Simulation summary

crystal & space group & case & functional & remark & isotropic ⁷⁵As hyperfine coupling a [MHz] & axial ⁷⁵As hyperfine coupling b (A∥ = a + 2b) [MHz] \\
\hline
zinc-blende GaAs & F$\bar{4}$3m, cubic & substitutional boron impurity at the gallium site paired with an arsenic-on-gallium antisite defect, charge +1, spin 1/2, about Cs symmetry, nucleus: As with 1 B at 2.14 Å and 3 Ga at 2.49 Å, 3.43 Å from the atom with the most spin & r²SCAN on HSE06 geometries & the isotropic part lacks core polarization; in a test radical the isotropic part was over 25% off the all-electron value & 91.7 & 5.85 \\
4H-SiC & P6$_3$mc, hexagonal & substitutional chlorine impurity at the carbon site paired with a substitutional arsenic impurity at the silicon site, 4H polytype, charge -1, spin 1/2, on the hexagonal site of C and the hexagonal site of Si, about C1 symmetry, nucleus: As with 3 C at 1.91 Å and 3 Si at 2.52 to 2.53 Å, part of the defect, 4.18 Å from the atom with the most spin & DD-PBE0 on HSE06 geometries & the isotropic part lacks core polarization & -1.17 & -0.03 \\